Calculations on an amorphous Zr₀.₆Al₀.₄O₁.₈ gate dielectric on GaN with r2SCAN with hybrid band edges (remark: a learned potential made the glass; this method failed a lab check: barrier for electrons) yield a conduction band discontinuity (Zr₀.₆Al₀.₄O₁.₈ relative to GaN) of 1.67 eV. With r2SCAN, we obtain for monoclinic HfSi₂O₆ (space group C2/c) an incompressibility of 106 GPa. Calculations on a bilayer with Ca(OH)₂ on top of BiTeBr with HSE06 with r2SCAN's spin-orbit shift yield a computed band gap of BiTeBr of 1.41 eV and a computed band gap of Ca(OH)₂ of 5.13 eV. With r2SCAN+rVV10 with HSE06 band edges, we obtain for BaAl₂Te₄(100) (P4/nbm) covered by BiSe₂(101̄) (C2/m) a valence band offset (BiSe₂ relative to BaAl₂Te₄) of 0.0782 eV and a conduction band offset (BiSe₂ relative to BaAl₂Te₄) of -0.989 eV.